Calculated properties

Q: What does PBE0-D3(BJ)//ωB97X-D3(BJ) give for the gas-phase ion-pair formation e⁻ + Rh(allyl)2 → Rh(allyl)⁺ + allyl⁻ + e⁻ (remark: not checked against measurements)?
A: The thermochemical threshold at 0 K is 9.00 eV.